formula	space group	system	method	remark	result
SrWN₃	P1	-	r2SCAN	-	Sr-projected mean phonon frequency 134 cm⁻¹; W-projected mean phonon frequency 193 cm⁻¹; N-projected mean phonon frequency 524 cm⁻¹
BPSe₄	I4̄	-	r2SCAN	-	peak center of the strongest Raman line 194 cm⁻¹; area fraction of the most intense Raman line in per cent 33; scattering efficiency of the strongest Raman line 3600 ×10⁻⁹ per cm per sr; Raman efficiency summed over all modes 11000 ×10⁻⁹ per cm per sr; average electronic dielectric constant 7.02
rhombohedral LaWN₃	-	p-type conduction	r²SCAN + spin-orbit coupling	The undoped crystal's own electrons and holes change the coefficient by 10 μV/K or more up to 10¹⁸ per cm³ at 900 K, and the second set's often at heavier doping and lower temperature too. Those values hang on the gap, and on giving electrons and holes the same relaxation time. r2SCAN usually makes a gap too narrow. HSE06 gives these bands a gap of 1.91 eV	Seebeck coefficient S at T = 600 K and doping concentration 1e+18 cm⁻³ 737 μV/K; Seebeck coefficient S at T = 600 K and doping concentration 1e+19 cm⁻³ 539 μV/K; Seebeck coefficient S at T = 600 K and doping concentration 1e+20 cm⁻³ 342 μV/K; Seebeck coefficient S at T = 600 K and doping concentration 1e+21 cm⁻³ 160 μV/K
HfSn(PO₄)₂	C2/m	p-type conduction	HSE06 + spin-orbit coupling	-	maximum PF/τ at room temperature 11 ×10¹⁰ W/(m K² s); maximum PF/τ at 600 K 21 ×10¹⁰ W/(m K² s); maximum PF/τ at 900 K 23 ×10¹⁰ W/(m K² s)
Cr₂ZrO₈	P3̄m1	-	r²SCAN and r²SCAN+rVV10	has imaginary modes	clamped-ion dielectric permittivity ε(∞) 4.51; ionic contribution to the dielectric constant 12.6; refraction index 2.12; linear birefringence 0.271; normal-incidence reflectivity from ε∞ 0.129; electronic polarizability 19.4 Å³ per formula unit
As₂SeS₂	P2₁/c	temp. 300 K	r²SCAN+rVV10	-	cubic anharmonicity of the forces at classical thermal amplitudes as a percentage of the harmonic term 17; % of heat-carrying phonon scattering from 4ph processes 9; 100 × κC/(κP + κC) 7
DyRhIn	P6̄2m	-	r2SCAN	-	percentage lattice strain Δa/a at 1% volume dilatation 0.28; percent change in lattice parameter c per 1% change in volume 0.44
Ba₂HfZrS₆	Fm3̄m	electron carriers	r²SCAN + spin-orbit coupling	The undoped crystal's own electrons and holes change the coefficient by 10 μV/K or more up to 10¹⁸ per cm³ at 900 K, and the second set's often at heavier doping and lower temperature too. Those values hang on the gap, and on giving electrons and holes the same relaxation time. r2SCAN usually makes a gap too narrow. HSE06 gives these bands a gap of 1.25 eV	maximum PF/τ at room temperature 15 ×10¹⁰ W/(m K² s); maximum PF/τ at 600 K 45 ×10¹⁰ W/(m K² s); maximum PF/τ at 900 K 74 ×10¹⁰ W/(m K² s)